Dy3NiAlS7 (P63) by DFT (r2SCAN) → electron band mass 6.00 mₑ
orthorhombic NaBa2TcN4 (#59) by DFT (r2SCAN) → electron band mass 0.81 mₑ
orthorhombic SrMgH4 (#36) by DFT (r2SCAN) → electron band mass 0.94 mₑ
monoclinic C6H8AgN3O2 (#4) by r2SCAN+rVV10 → electron band mass 3.30 mₑ
orthorhombic C6H8MnN2O4S (#63) by r2SCAN+rVV10 → electron band mass 4.30 mₑ
orthorhombic Sr2Pb2CuFeO6 (#26) by r2SCAN+U → electron band mass 0.85 mₑ
Na2CeAg2S4 (C2/m) by DFT (r2SCAN) → electron band mass 34.00 mₑ
trigonal Cs2PuCl6 (#164) by r2SCAN+rVV10 → electron band mass 36.00 mₑ